Calculated properties

Compound; Space group; Theory; Volume [Å³ per atom]
NaLiSc2Hf4S12; Cm; r2SCAN; 23.6